Simulation summary

| Compound | Space group | System | Theory | Result |
|---|---|---|---|---|
| ScSbS3 | Pnma | - | HSE | magnetic moment per atom 0.00 μ_B/atom |
| Sn₂In₄Mg₂As₈H | Cm | nonmagnetic calculation | r²SCAN | ρ_calc 4.97 g/cm^3; cohesive energy per atom 2.90 eV/atom; D(E_F) 0.386 per eV per atom |
| Gd2Mo3O12 | C2/c | element: O | r2SCAN, initial state alone | mean O 1s core-electron binding energy (CEBE) neglecting final-state effects 526.61 eV; range of initial-state O 1s binding energies across sites 0.45 eV |
| CuSr₂Si₃ | Fmmm | - | r²SCAN | bulk modulus K 67 GPa |